formula & space group & theory & mixing energy relative to Cu$_{2}$HgSiS$_{4}$ and Cu$_{2}$HgSiTe$_{4}$ in the Pmn21 structure [meV per atom] \\
\hline
Cu$_{4}$Hg$_{2}$Si$_{2}$Te$_{5}$S$_{3}$ & P1 & DFT (r2SCAN) & 33.49 \\